Calculated properties

compound	symmetry	system	experiment	functional	remark	result
trigonal PtSn<sub>2</sub>TaTe<sub>8</sub>	P3m1, No. 156	-	-	vdW-DF-cx	-	density of states within about 0.4 eV of the Fermi level 0.555 states/eV per atom
cubic RuZr<sub>3</sub>	Pm-3n, No. 223	-	-	MS2	-	volume 19.5 Å³/atom
Sc2TaC2	C2/c	-2% biaxial strain in the (001) plane	-	HSE	-	density of states within about 0.2 eV of the Fermi level 0.250 states/eV per atom; energy relative to the unstrained cell 13.25 meV/atom; mean in-plane stress, positive in tension -7.624 GPa
β-brass (CuZn)	Pm-3m, No. 221	ε<sub>biax</sub> = -0.75% in the (111) plane	-	PET-OMAD-S (machine-learned potential)	without LO-TO splitting	highest zone-center phonon 214 cm-1
Zr3TiO	Pm-3m	-	-	MACE-MPA-0 (machine-learned potential)	-	lowest optical phonon at the zone centre (negative if imaginary) 106.6 cm⁻¹
hcp Li	-	-	density = 0.544 g/cm³ (hcp, 78 K, X-ray diffraction), a = 3.111 Å (β (A3, hcp), below 78 K)	GGA-PBEsol	-	density 0.570 g/cm³; mean distance to the nearest neighbour 3.033 Å; lattice constant a 3.033 Å; lattice constant c 5.078 Å; mean distance from the Li site to its 12 nearest neighbours 3.059 Å
orthorhombic AuCo<sub>4</sub>Cu<sub>5</sub>Hf<sub>6</sub>	Amm2, No. 38	-	-	AM05	-	density of states within about 0.4 eV of the Fermi level 0.713 states/eV per atom
Fe3CoPt2Ni2	Pmmm	-	-	PET-OMat-S (machine-learned potential)	-	formation energy -0.15 eV/atom
MgCd2Te3	Cc	+1% uniaxial strain along [010], other dimensions held	-	HSE	-	computed smallest direct gap 2.029 eV; hole mass (harmonic mean over directions) 0.299 m_e; energy relative to the unstrained cell 0.528 meV/atom; uniaxial stress, positive in tension 0.605 GPa
hexagonal LaSeTeTl	P-6m2, No. 187	-	-	mBEEF	-	formation energy -1.42 eV/atom
IrPtNiGa	P4/nmm	-	-	GGA-PBEsol	-	lowest optical phonon at the zone centre (negative if imaginary) 76.40 cm⁻¹
VCu3	Pm-3m	on the lattice of VIr3	-	GGA-PBEsol	-	magnetic moment 0.77 μB/atom
monoclinic Cs<sub>2</sub>InSb	P2<sub>1</sub>/m, No. 11	-	-	GGA-PBEsol	-	volume 47.1 Å³/atom
ε-Ti2N	P42/mnm	-1.2% biaxial strain in the (100) plane	-	GFN1-xTB (tight binding)	-	energy relative to the unstrained cell -78.21 meV/atom; mean in-plane stress, positive in tension 5.287 GPa
orthorhombic AlBaGa<sub>2</sub>Zn	Imm2, No. 44	-	-	HSE	-	density of states within about 0.2 eV of the Fermi level 0.285 states/eV per atom; shear modulus (Hill average) 36.72 GPa; Young's modulus (Hill average) 88.80 GPa; Poisson's ratio (Hill average) 0.209; longitudinal speed of sound in a polycrystal 4.272 km/s; transverse speed of sound in a polycrystal 2.590 km/s
Ca3W2N6	I4/mmm	-1% biaxial strain in the (001) plane	-	GGA-PBEsol	-	volume 13.2 Å³/atom
cubic CdMgPdZr	F-43m, No. 216	-	-	PET-OMat-S (machine-learned potential)	-	bulk modulus 95 GPa
rhombohedral Nb<sub>3</sub>O<sub>6</sub>Zr	R-3, No. 148	-	-	GGA-PBEsol	-	computed band gap 0.93 eV
Ta4AlW5	P4/mmm	+2.4% biaxial strain in the (100) plane	-	DFT-LDA	-	computed band gap 0.00 eV
monoclinic Mg<sub>3</sub>O<sub>8</sub>Si<sub>2</sub>Sn	C2/m, No. 12	biaxially strained by +2% in the (100) plane, cell otherwise fixed	-	evGW0@PBEsol	-	computed smallest direct gap 4.376 eV
monoclinic C<sub>2</sub>CrMo<sub>2</sub>N<sub>4</sub>Nb<sub>3</sub>	Cm, No. 8	-	-	MACE-MPA-0 (machine-learned potential)	-	formation energy -0.50 eV/atom
orthorhombic Li<sub>2</sub>PdS<sub>2</sub>	Cmc2<sub>1</sub>, No. 36	-	-	vdW-DF3-opt1	-	hole mass (harmonic mean over directions) 0.884 m_e
D022 Al<sub>3</sub>Nb	I4/mmm, No. 139	-	-	LAK	-	density of states within about 0.2 eV of the Fermi level 0.137 states/eV per atom
Sn2MnTe4	R-3m	on the lattice of Ge2MnTe4	-	rev-vdW-DF2	-	magnetic moment 0.48 μB/atom